Computed values

| compound | space group | functional | result |
|---|---|---|---|
| CuGeAsTe | R3m, rhombohedral | HSE06 | density 5.71 g/cm^3; decomposition energy (negative if stable) 57 meV atom⁻¹ |
| K2Pb2Ge2O7 | P-3, trigonal | r2SCAN+rVV10 | density 5.56 g/cm^3; decomposition energy (negative if stable) -33 meV atom⁻¹; cohesion energy 4.58 eV per atom |
| Sr2PtGe2 | Immm, orthorhombic | r2SCAN | density 6.84 g/cm^3; cohesion energy 4.19 eV per atom; Fermi-level density of states 0.643 per eV per atom |
| ScIr2B2 | I4/mmm, tetragonal | r2SCAN | density 12.17 g/cm^3; decomposition energy (negative if stable) 47 meV atom⁻¹; cohesion energy 6.90 eV per atom; Fermi-level density of states 0.34 per eV per atom |